DFT results

| Crystal | Space group | Functional | Direction-averaged hole mass from HSE06 [m₀] |
|---|---|---|---|
| GeAs2S6 | R3 | HSE06 with spin-orbit coupling where it matters, averaged at 300 K, over all directions | 1.62 |
| BiGa2Te4 | P4/nnc | HSE06 with spin-orbit coupling where it matters, averaged at 300 K, over all directions | 0.64 |
| trigonal BrGeI | P3̄m1 | HSE06 with spin-orbit coupling where it matters, averaged at 300 K | 2.00 |
| orthorhombic InS₃Sc | Cmc2₁ | HSE06 with spin-orbit coupling where it matters, averaged at 300 K, over all directions | 0.69 |